DFT results

rev-vdW-DF2 gives the band of the bend of OH bonded to Si (the 2nd highest in wavenumber of 3 such; one mode per cell) at the reacting site after the step O-H* + Si(nPr)(OMe)3 → O-Si(OMe)3* + C3H8 on OH-terminated α-cristobalite SiO2(101) with 4.9 single Si-OH groups per nm² (lateral cell size 1.6 nm²) (remark: not checked against measurements; the product may have lower forms) an infrared band strength per cell for out-of-plane polarisation of 2.7 km/mol.